DFT results

At the PBEsol level, the neutral Vac$_{\mathrm{Pd}}$ defect in iron palladium (FePd) in P6$_{3}$/mmc (cell size N$_{atoms}$ = 36) shows a mean radial displacement of the defect's first coordination shell (positive outward) of -0.044 Å and a largest host-atom relaxation distance of 0.046 Å. At the PBE level, the CuPt-ordered Ga$_{2}$PAs (11$\bar{2}$0) surface (3.9 Å slab) shows an ionization potential (IP) of 5.49 eV. According to PBE, the neutral Vac$_{\mathrm{Ti}}$ defect in TiNb$_{2}$CN$_{2}$ in P$\bar{3}$m1 (cell size N$_{atoms}$ = 24) has a density of states within about 0.4 eV of the Fermi energy of 0.341 states/eV per atom. According to LDA, InGaSe$_{2}$ in R3m has an E$_{form}$ of -0.51 eV/atom. At the LDA level, a neutral O interstitial in TiMoS2Se2 in P-6m2 (24-atom cell) (remark: doubtful: the average over energy may be far from the value at the Fermi level itself, and can even change the other way) shows a density of states within about 0.4 eV of the Fermi energy of 0.268 states/eV per atom. At the PET-OMat-S (machine-learned potential) level, the Sb$_{\mathrm{Si}}$ defect in zircon-type hafnium(IV) silicate (1/8 substitution) shows a ΔE$_{sub}$ of 7.13 eV. At the PBEsol level, In$_{3}$AlGa$_{2}$As$_{3}$Sb$_{3}$ in P31m shows an E$_{form}$ of -0.09 eV/atom. At the LDA level, hcp Ni in P63/mmc shows a theoretical band gap of 0.00 eV. Measurements on Ni (Fm-3m) find a band gap of 0 eV (a metal, no gap).